MgNi4O8 (space group R-3m)
functional: DFT-HSE06
computed band gap: 1.88 eV

Ni7B3 (space group P63mc)
functional: r2SCAN+rVV10
net magnetic moment: 0.00 μB/atom

Ni$_2$V$_4$O$_9$(10-2) surface (space group P-1, No. 2), on: anion
functional: r2SCAN+U
adsorption energy of H on an anion: -0.75 eV

SnHgCu2SeS3 (space group Cm)
functional: the study of doping limits (r2SCAN, against HSE06's band edges)
n-type doping limit below the conduction-band bottom: -0.13 eV
p-type doping limit above the valence-band top: 0.20 eV

Ag$_2$Al$_2$Se$_3$S (space group C2, No. 5), phosphorus incorporated on the sulfur sublattice
functional: r2SCAN, against HSE06's band edges
defect's acceptor level, above the valence-band top: 1.22 eV
defect's deepest level, from the nearer band edge: 1.22 eV

Sc$_6$Rh$_2$Sn (space group Immm, No. 71)
functional: DFT-r2SCAN
shear modulus: 36 GPa
Young's modulus: 96 GPa

CaPtAl$_6$(100) surface (space group P4/mmm, No. 123)
functional: DFT-r2SCAN
surface energy: 1.21 J/m2

YFe$_6$Ga$_6$(001) surface (space group Immm, No. 71)
functional: DFT-r2SCAN
surface energy: 1.66 J/m2

PbTi$_2$O$_6$ (space group C2/m, No. 12), element: O, face: (0 0 1)
functional: DFT-r2SCAN
energy of a vacancy of O in a face: 1.28 eV

zircon-type ScAsO$_4$(100) surface
functional: DFT-r2SCAN
semilocal electron affinity: 3.60 eV
semilocal ionisation energy: 8.38 eV

Ba$_3$Si$_4$P$_6$ (space group P2$_1$/m, No. 11)
functional: DD-r2SCANH with spin-orbit coupling
computed band gap: 1.21 eV

SrSnS$_3$ (space group Pnma, No. 62)
functional: G0W0 from r2SCAN (with r2SCAN's spin-orbit coupling added)
computed least direct gap by G0W0 with spin-orbit coupling: 2.13 eV
computed excess of the least direct gap over the band gap by G0W0 with spin-orbit coupling: 0.30 eV